Calculations on rhombohedral CTi3Zn in R-3m, no. 166 with r²SCAN+D3(BJ) yield a mean atomic volume of 14.0 A^3/atom.
Calculations on Ge substituting for P (next to 1 Al and 3 Ga) in Ga2Al3N3P2 in R3m (1 in 8) with r²SCAN yield a substitution energy E_sub of 1.71 eV.